## oxygen vacancy in TiN(001)/m-HfO2(010)/TiN(001) stack (+3.7 O/nm²), distance to the outermost electrode plane 6.7 Å, interface 1, in HfO2 (monoclinic), coordination 3 Hf, sheet density 9.4×10¹³ cm⁻²
LAK results
remark: one site in one model; includes a wider rearrangement of the stack; a lone defect's would differ; not checked against measurements
E_form (E_F = electrode Fermi level, μ referenced to molecular O2): 5.70 eV
E(O in the electrode on an inner N site, that N displaced towards or into the interface) − E(O at this site): 6.97 eV
ΔE(O at this site + existing V_N in electrode → O on the N site), negative if downhill: 1.52 eV
E(O moved to nearer interface) − E(O at this site): 3.43 eV